Within DFT-r2SCAN, polar orthorhombic (Pca21) HfO2 with Sr on 6.25% of the cation sites and Nb on 12.5% of the cation sites (stress-free, one quasi-random Hf26Nb4Sr2O64 cell, single domain, axis 1 the long one and 3 along the polarization as counted from fluorite) (remark: not checked against measurements) is found to have a piezoelectric constant e33 of -1.24 C/m², a piezoelectric constant e31 of -2.77 C/m², a piezoelectric constant e32 of -1.95 C/m², a piezoelectric constant e15 of -0.28 C/m² and a piezoelectric constant e24 of 0.81 C/m².
One impact of a neutral 25 eV Ar atom on silicon (100)-(2×1) whose dimers each carry one OH and one hydrogen, with all OH on one side of the row (normal incidence, aimed 0.1 Å from the highest Si atom, on a line passing 0.97 Å from H 2.0 Å above the top and 0.73 Å from O 1.5 Å above the top, slab at 0 K) was studied in RPBE on r²SCAN geometries (remark: not checked against measurements; a longer run might end differently; one trajectory, not a mean), where its lasting energy change (of the relaxed slab and whatever left it, at rest, over the untouched slab and the free projectile) equals 3.58 eV.
Within r²SCAN+rVV10, the band of the O-H stretch of weakly hydrogen-bonded OH bonded to Si (the higher in wavenumber of 2 such; one mode per cell) at the reacting site before the step O-HfBr3* + NH3 → O-HfBr2(NH2)* + HBr (earlier: HfBr4 binds at O-H and loses Br as HBr) on α-cristobalite SiO2(101) surface with 4.9 single silanol groups per nm² (cell area 1.6 nm²) (remark: such values missed their lab check in r2SCAN+rVV10) is found to have a harmonic wavenumber of 3779 cm-1 and a harmonic wavenumber with D in place of H of 2753 cm-1.
Within LAK on r²SCAN+rVV10 geometries, 2H-WS2 (P63/mmc) with Se on 1% of the S sites (3.7×10²⁰ cm⁻³) (bulk layered crystal, periodic array of neutral dopants, at the undoped r2SCAN+rVV10 lattice, no spin-orbit coupling) (remark: not checked against measurements) is found to have a number of free carriers per dopant in the host's bands of 0.00.
Within RPBE + transition-state theory with a kT/h prefactor, V_O defect in the interface region of Si4O5N2 on Si(001) (0.3 Å into the amorphous Si4O5N2 from interface 1, total charge 0, reaction: Si-Si + H2S → Si-SH + H-Si) (remark: one path at one site in one model; not checked against measurements) is found to have a log10 of the zero-point-corrected forward rate per second (at 125 °C) of -14.4, a log10 of the zero-point-corrected forward rate per second (at 400 °C) of -3.0, a log10 of the zero-point-corrected reverse rate per second (at 125 °C) of -9.2 and a log10 of the zero-point-corrected reverse rate per second (at 400 °C) of 0.1.
the CC(O)CC(O)O adsorbate on Ir(100) was studied in RPBE//rev-vdW-DF2 (remark: the same calculation in rev-vdW-DF2 missed its lab check), where its formation energy (against CH4(g), H2O(g) and H2(g)) equals 7.53 eV.
Within PBEsol ΔSCF on r²SCAN+rVV10 geometries, a Zr atom (bonded to 4 N, and to O of the surface) of intact adsorbed Zr(NMe2)4 on 4H-SiC(0001) surface with one OH bonded to each topmost Si atom (surface concentration Γ = 1.02 nm⁻²) (remark: not checked against measurements; an idealized termination; at best metastable, as a reacted form is lower; less sure for a transition metal in a compound) is found to have a core-level Zr 3d5/2 binding-energy shift (relative to Zr bonded to 4 N in gaseous Zr(NMe2)4) of 0.11 eV.
Within DFT-HSE06, the carbon interstitial (C_i) in the vicinity of the SiO2–4H-SiC(11-20) interface (depth 0.7 Å in 4H-SiC (interface 2), coordination 1C+3Si for q = +2, 1C+3Si for q = -2) (remark: one site in one model; includes a wider rearrangement of the stack; the defect moves or rebonds away from this site; not converged with the cell's size; this method missed its lab check) is found to have a transition level above valence band of 4H-SiC (0/-2) of 2.49 eV, a transition level below conduction band of 4H-SiC (0/-2) of 0.64 eV, a transition level above valence band of amorphous SiO2 (0/-2) of 4.60 eV and a transition level below conduction band of amorphous SiO2 (0/-2) of 2.87 eV.